First-principles data

PBEsol run on Sr₃AsCl₃ (Pm-3m, no. 221), neutral interstitial H (Hᵢ), supercell of 28 atoms finished: cell spin magnetic moment = 1 μ_B, maximum local spin moment = 0.126 μ_B
PBE run on cubic SnBaO₃, Tl substituting for Ba (Tl_Ba), substitution level 1/8 finished: cell spin magnetic moment = 0.926 μ_B, maximum local spin moment = 0.263 μ_B
PBE run on ScInAlN3 (P3m1), neutral Al vacancy, 24-atom cell (remark: doubtful: the moment doesn't fit the electron count, so bands are partly filled on this k-mesh) finished: cell spin magnetic moment = 1.539 μ_B, maximum local spin moment = 0.319 μ_B
PBE run on FeBi₂ScO₆ (R3, no. 146), Pb substituting for Bi (Pb_Bi) (site 1 of 2), substitution level 1/6 finished: cell spin magnetic moment = 12.01 μ_B, maximum local spin moment = 3.951 μ_B
rev-vdW-DF2 run on 2H-WTe₂, neutral W on the Te site (W_Te), 24-atom simulation cell, +2.4% equibiaxial strain parallel to (0001) (remark: doubtful) finished: cell spin magnetic moment = 0.152 μ_B, maximum local spin moment = 0.029 μ_B
PBE run on HfTiGe2O8 (I-4m2), Sb substituting for Ge (site 1 of 2), 1 in 4 (remark: doubtful) finished: cell spin magnetic moment = 0.111 μ_B, maximum local spin moment = 0.012 μ_B
LDA run on Ga₂In₄P₃Sb₃ (Pmm2, no. 25), Si substituting for Sb (Si_Sb) (site 1 of 3), substitution level 1/6 (remark: doubtful) finished: cell spin magnetic moment = 0.000 μ_B, maximum local spin moment = 0.000 μ_B
PBEsol run on GeSi5N8 (Pm), C substituting for N (site 3 of 8), 1 in 16 finished: cell spin magnetic moment = 1 μ_B, maximum local spin moment = 0.373 μ_B
LDA run on WMoS4 (P-6m2), neutral W-on-S antisite (next to 3 Mo), 24-atom cell finished: cell spin magnetic moment = 2 μ_B, maximum local spin moment = 1.403 μ_B
PBEsol run on Cd5S2SeTe2 (Cm), Cl substituting for S (site 2 of 2), 1 in 6 (remark: doubtful: the moment doesn't fit the electron count, so bands are partly filled on this k-mesh) finished: cell spin magnetic moment = 0.539 μ_B, maximum local spin moment = 0.028 μ_B
PBEsol run on hexagonal Li3Sb (P63/mmc), neutral Li-on-Sb antisite, 24-atom cell (remark: doubtful: the moment doesn't fit the electron count, so bands are partly filled on this k-mesh) finished: cell spin magnetic moment = 1.851 μ_B, maximum local spin moment = 0.046 μ_B
LDA run on ordered Sn₀.₁₂₅Ge₀.₈₇₅ (I-42m, no. 121), Mn substituting for Sn (Mn_Sn), substitution level 1/4 (remark: doubtful: the moment doesn't fit the electron count, so bands are partly filled on this k-mesh) finished: cell spin magnetic moment = 3.144 μ_B, maximum local spin moment = 3.644 μ_B